First-principles data

* monoclinic Nb3CTe3 (space group #11): DFT (r2SCAN) Drude plasma energy ħΩ_p 2.47 eV, rms Fermi velocity ⟨v_F²⟩^(1/2) 3.78 ×10⁵ m/s, resistivity–mean free path product (ρλ) 32.1 ×10⁻¹⁶ Ω m², minimum unscreened plasma frequency 1.68 eV, maximum plasma frequency 3.26 eV, resistivity–mean free path product along the best axis 19.6 ×10⁻¹⁶ Ω m²
* rhombohedral K2Na2HgP2 (space group #166): r²SCAN+rVV10 effective mass of conduction electrons within the a–b plane 0.65 m_0, c-axis electron effective mass 0.64 m_0